DFT results

low-density a-InGaZnO4 model with ρ = 5.53 g·cm⁻³, O atom (bonded to 2 In and 2 Ga; 3.64 Å from the defect) at an O vacancy holding one H (charge +1; as H on metal; the missing O was bonded to 1 In and 2 Zn; nearest metals Zn at 1.5 Å, Zn at 1.6 Å, In at 2.5 Å, Ga at 2.9 Å and Zn at 3.4 Å) | LAK on r²SCAN geometries (remark: such values missed their lab check; a learned potential made the glass) | electric quadrupole coupling constant C_Q of the O-17 nucleus 1.49 MHz
amorphous In-Ga-Zn-O (In:Ga:Zn = 3:1:2), O atom (bonded to 2 Ga and 1 Zn; 2.26 Å from the defect) at interstitial H (charge +1; as a hydroxyl; nearest metals Zn at 2.4 Å, In at 2.5 Å, Ga at 2.6 Å, Ga at 2.9 Å and In at 2.9 Å) | r²SCAN (remark: such values missed their lab check; a learned potential made the glass; includes a lasting rearrangement of the glass) | electric quadrupole coupling constant C_Q of the O-17 nucleus 5.26 MHz | EFG asymmetry parameter η 0.11
amorphous In-Ga-Zn-O (In:Ga:Zn = 1:3:2), O atom (bonded to 1 In and 2 Ga; 3.95 Å from the defect) at interstitial H (charge -1; as H on metal; nearest metals Zn at 1.7 Å, Zn at 1.7 Å, Zn at 2.4 Å, Zn at 3.1 Å and In at 3.1 Å) | HSE06 on r²SCAN geometries (remark: such values missed their lab check; a learned potential made the glass; usually not the lowest form at this charge) | electric quadrupole coupling constant C_Q of the O-17 nucleus 5.24 MHz
amorphous In-Ga-Zn-O (In:Ga:Zn = 2:1:1), O atom (bonded to 2 In and 1 Ga; to 1 In, 1 Ga and 1 Zn without the defect; 2.17 Å from the defect) at an O vacancy holding one H (charge -1; as H on metal; the missing O was bonded to 3 In and 1 Ga; nearest metals In at 1.8 Å, In at 2.4 Å, Ga at 2.6 Å, In at 3.5 Å and In at 3.6 Å) | r²SCAN (remark: such values missed their lab check; a learned potential made the glass; it may ionize in a larger cell; metals trap two of the electrons, and in HSE06 such forms are almost never as stable as charge +1; includes a lasting rearrangement of the glass) | electric quadrupole coupling constant C_Q of the O-17 nucleus 5.27 MHz | EFG asymmetry parameter η 0.61